| Formula | Case | Theory | Remark | Result |
|---|---|---|---|---|
| gas-phase dissociation RhCp(cod) → RhCp + cod | cod: 1,5-cyclooctadiene | B2GP-PLYP-D3(BJ)//ωB97X-D3(BJ) | not checked against measurements | BDE(0 K) 4.19 eV |
| Si(OH)F2–CH3 + H3O⁺(aq) (Si–C acid hydrolysis, low-k OSG cluster model) | with 3 extra explicit water molecules and 1 M etchant, via an associative route other than the lowest route identified | ωB97M-V/SMD//B3LYP-D4 | this method missed its lab check; probably too high, as the hydronium must stay beside the bond | activation free energy at 25 °C (largest rise from the reactants or any earlier minimum) 194.5 kJ/mol |